Calculated properties

formula  case  method  remark  ΔE of reaction with adsorbates at infinite separation [eV]
reaction CF* → C* + F* on Ru(0001) precovered with 3.9 CN per nm²  simulation cell of 1.02 nm² in the surface plane  r²SCAN+rVV10//rev-vdW-DF2  not checked against measurements  0.02